Q: What does r2SCAN give for tetragonal CdTi (P4/mmm)?
A: The density is 7.13 g/cm^3, the formation energy with respect to competing phases is 19 meV atom⁻¹, the cohesive energy Ec is 2.93 eV atom⁻¹ and the density of states at the Fermi level is 0.58 per eV per atom.

Task: estimate the r²SCAN+rVV10 result for icosahedral boron arsenide (AsB6).
Answer: net spin moment 0.0 Bohr magnetons per atom